Simulation summary

The reaction W(CO)6 → W(CO)5* + CO* at a full inhibitor layer of butanethiol (bound by BuSH → C4H9S* + ½ H2; 5.6 per nm²) on clean TiN(100) surface (1.78 nm² cell) was studied in optB88-vdW//r²SCAN+rVV10 (remark: not checked against measurements; from a constrained structure, not a true saddle; its electronic state is in doubt; the inhibitors move aside, over an unknown barrier; the reference layer relaxed to a lower form), where its activation energy Ea referenced to the adsorbed state equals 5.63 eV. The etch step (*O)3Si(CH3) + HCl(g) → (*O)3SiCl + CH4(g) (HCl replacing CH3) on α-cristobalite SiO2(101) with 4.9 single silanols per nm² (1.63 nm² cell) was studied in HSE06-D3(BJ)//r²SCAN+rVV10 (remark: r2SCAN+rVV10 missed its lab check on barriers), where its forward barrier from the adsorbed state equals 2.03 eV, its energy of the transition state with respect to the infinitely separated reactants equals 1.64 eV and its reverse activation energy relative to the adsorbed products equals 2.64 eV. Within ωB97M-V//r²SCAN+rVV10, the etch step (*Si)Ge(OH)3 + H2O(g) → *SiH + Ge(OH)4(g) (H2O breaking the last Ge-Si back bond) on Si(111), with one H on each top Si atom (1.15 nm² cell) (remark: r2SCAN+rVV10 missed its lab check on barriers) is found to have an activation energy Ea, referenced to the adsorbed state of 2.11 eV, an ETS − E_separated reactants of 1.65 eV and a reverse activation energy from the adsorbed products of 1.68 eV. The reaction SiH4(g) → SiH3* + H* (dissociative adsorption; SiH3 goes to the Ge atom and H to the Si atom) at two bonded surface atoms (bare Si and bare Ge) on otherwise hydrogen-covered silicon (110) surface (1.25 nm² cell) was studied in HSE06-D3(BJ)//r²SCAN+rVV10 (remark: r2SCAN+rVV10 missed its lab check on barriers), where its Ea (relative to the adsorbed state) equals 0.46 eV, its ETS − E(separated reactants) equals 0.00 eV, its activation energy of the reverse reaction equals 2.16 eV and its overall barrier height, largest energy difference between any state and a later, higher one equals 0.46 eV. The reaction O-H* + Hf(OiPr)4 → O-Hf(OiPr)3* + iPrOH (first ligand exchange) on hydroxylated monoclinic HfO2(-111), with 2.3 terminal OH and 2.3 bridging OH per nm² (1.31 nm² cell) was studied in HSE06-D3(BJ)//r²SCAN+rVV10 (remark: r2SCAN+rVV10 missed its lab check on barriers), where its Ea (relative to the adsorbed state) equals 0.64 eV, its ETS − E(separated reactants) equals -3.55 eV, its reverse activation energy from the adsorbed products equals 0.06 eV and its overall energy barrier including desorption (largest rise from any state to a later one) equals 0.84 eV. Within ωB97M-V//r²SCAN+rVV10, the reaction RuCpEt(CO)2 → RuC9H10O2* (in which the surface's Si-N bond parts; RuCpEt(CO)2 = dicarbonyl(cyclopentadienyl)(ethyl)ruthenium) on amorphous Si3N4 with 4.3 NH2 and 4.3 NH per nm² (1.16 nm² cell) (remark: r2SCAN+rVV10 missed its lab check on barriers; its edge-sharing tetrahedra may be unusually reactive; one patch of a glass that a learned potential made; the slab has a lower form) is found to have an activation energy Ea referenced to the adsorbed state of 1.31 eV and an energy of the transition state with respect to the separated reactants of 0.44 eV. Within HSE06-D3(BJ)//r²SCAN+rVV10, the reaction CHO2* + H* → H2 + CO2* at a full inhibitor layer of HCOOH (bound by HCOOH + OH* → CHO2* + H2O; 4.5 per nm²) on amorphous Al2O3 surface with an OH density of 7.2 nm⁻² (1.11 nm² cell) (remark: r2SCAN+rVV10 missed its lab check on layers' densities and losses; one patch of a glass that a learned potential made; the initial surface has a lower form; the slab has a lower form) is found to have an activation barrier of 2.11 eV.